Calculated properties

compound, space group, functional, result
tetragonal CuHg2AlSe4, I-4, HSE06, computed least direct gap 0.88 eV; computed band gap with spin-orbit coupling 0.79 eV
tetragonal Ca2WTeO8, I-4, r2SCAN, density 5.51 g/cm³; energy above competing phases 26 meV/atom; cohesive energy 5.49 eV/atom
(102)-oriented tetragonal Cs8PdI6 surface, P4/mmm, r2SCAN+rVV10, surface energy 0.22 J/m2
tetragonal MgHg2CdS4, I-42m, a fit to the RPA's screening (on r2SCAN's bands), inverse range of the screening 1.21 Å⁻¹